Simulation summary

hydroxylated (-111) face of monoclinic-phase HfO2 bearing 2.3 terminal and 2.3 bridging OH groups per square nanometer, C atom (in C4H12N2Sb; bonded to 3 H and N; 1.2 Å above the adsorbate-free surface's top heavy atom) of the adsorbed product of the step O-H* + Sb(NMe2)3 → O-Sb(NMe2)2* + HNMe2, at a coverage of 0.76/nm² | r²SCAN ΔSCF on r²SCAN+rVV10 geometries (remark: not checked against measurements; the product may have lower forms; less sure, as electrons probably drifted into a level that the hole pulls down) | core-level C 1s binding-energy shift (relative to C bonded to 3 H and N in gaseous Sb(NMe2)3) -0.49 eV | final-state (screening) part of the C 1s shift (relative to C bonded to 3 H and N in gaseous Sb(NMe2)3) -1.16 eV
a-SiO2 (4.1 OH/nm²), band of the bend of OH bonded to Si (the highest in wavenumber of 3 such; one mode per cell) at the reacting site after the step O-H* + SiH3(NiPr2) → O-SiH3* + HNiPr2, 1.5 nm² supercell | GGA-PBEsol (remark: not checked against measurements; one small patch, and a learned potential made the glass; the product may have lower forms; rough, from few k-points) | infrared intensity (per cell, summed over both in-plane directions) 180 km/mol
Ru(0001) with hcp-site O at one-quarter-monolayer coverage in a (2×2) arrangement, band of the C-H stretch of CH bonded to two C and Ru (8 modes per cell) at the reacting site after the step RuCp2 → C10H9Ru* + H* (RuCp2 dissociates at a C-H bond of a ring), 1.0 nm² supercell | rev-vdW-DF2 (remark: the product may have lower forms) | mean length of the stretching bonds 1.089 Å
hydroxylated alpha-phase Al2O3 (0001) with 15.3 × 10¹⁴ bridging OH groups per cm², C atom (in C4H10AlO3; bonded to 2 H, C and Al; one of 2 alike) of the adsorbed product of the step O-AlEt2* + O3 → O-AlEt(CH2CH2-OOOH)* (earlier: AlEt3 monomer binds at O-H and loses Et as C2H6), at a coverage of 0.73/nm² | PBEsol ΔSCF on r²SCAN+rVV10 geometries (remark: its lab check passed, but had no case like this; the product may have lower forms) | core-level C 1s binding energy (from the vacuum level of the adsorbate-free surface, calibrated to one measured line) 287.48 eV
IrCl3* → IrCl2* + Cl* on Ir(111) precovered with 7.8 CO/nm², 1.03 nm² surface supercell | RPBE//rev-vdW-DF2 (remark: the layer rearranges into a higher form than its reference, and a lower one may exist) | activation barrier from the adsorbed reactant 0.58 eV | energy of the transition state relative to the gas-phase reactant -0.19 eV | energy of the transition state less that on the clean surface, both relative to the gas 2.43 eV
monoclinic ZrO2 (space group P2_1/c, no. 14), Se dopant on an O site, oxygen site having 4 zirconium neighbours, mean distance 2.21 Å, excess of spin-up over spin-down worth 0 μB at charge +4 and 1 μB at charge +3, charge +3 relaxed to a metastable form | HSE (remark: it has rearranged away from the named sites; one charge is never the lowest (negative U)) | mass-weighted displacement ΔQ between the charge states (+4/+3) 3.98 amu^½ Å | largest displacement of an atom between the charge states (+4/+3) 0.35 Å
2H-AlN, defect pair of a Hf dopant on an Al site and a vacancy on the N sublattice, charge -1, spin 1/2, about C1 symmetry, nucleus: Al with 4 N at 1.87 to 1.90 Å, 3.32 Å from the atom with the most spin | HSE (remark: the isotropic part lacks core polarization) | isotropic ²⁷Al hyperfine coupling a 8.96 MHz | axial ²⁷Al hyperfine coupling b (A∥ = a + 2b) 0.66 MHz
zinc-blende ZnS, P dopant on a S site, charge +3, C1 symmetry, local vibrational mode: the 3rd highest of 4 found about its light atoms, mostly of atoms other than the defect's P, in a phonon gap | r²SCAN (remark: its lab check passed, but had no case like this; the defect has a further local mode, which wasn't calculated; the cell may be too small) | isotope shift of the harmonic wavenumber (³⁴S in place of ³²S at an S 2.19 Å from the defect's P) -3.2 cm-1
tungsten diffusing along a symmetric Σ3 (111)[1-10] tilt grain boundary in BCC molybdenum | r²SCAN (remark: this method missed its lab check) | migration barrier of the pair of substitutional W and a vacancy on Mo sites (along [1-10]) 1.39 eV | migration barrier of the pair of substitutional W and a vacancy on Mo sites (along [11-2]) 1.39 eV | migration barrier of the W interstitial or interstitialcy (along [1-10]) 1.45 eV | migration barrier of the W interstitial or interstitialcy (along [11-2]) 1.46 eV
WO3 (space group P21/c), Rh on W's site | r²SCAN (remark: this charge state isn't settled) | distance from the Rh atom to its nearest neighbour, O (charge +3) 1.80 Å | displacement of the Rh atom from the lattice site (charge +3) 0.24 Å
initially clean Cu(111) carrying 9.1 Cl per square nanometre, one impact of a neutral 35 eV Ar atom, impinging along the normal, 0.1 Å off the middle of the widest gap between top atoms, lateral distances 0.09 Å to Cu sitting 0.5 Å below the top and 1.39 Å to Cu sitting 2.5 Å below the top, 0 K slab, depths referenced to the host's top atom (positive below, negative above) | r²SCAN molecular dynamics (remark: one trajectory, not a mean) | gain in potential energy (at 38.1 fs) 12.52 eV | gain in potential energy (at 54.5 fs) 8.23 eV | gain in potential energy (at 69.4 fs) 16.15 eV | gain in potential energy (at 84.1 fs) 14.75 eV | gain in potential energy (at 98.6 fs) 17.41 eV | gain in potential energy (at 113.1 fs) 19.29 eV
a 2-atom Sb cluster on bare Si(100), with buckled dimers (p(2×2)), lowest form found, unreacted with the surface | HSE06+D3(BJ)//r²SCAN+rVV10 (remark: the same calculation in r2SCAN+rVV10 missed its lab check; the intact adatom is only metastable) | binding energy per atom against isolated adatoms (positive if bound) 0.80 eV | energy to detach one atom as an isolated adatom 1.59 eV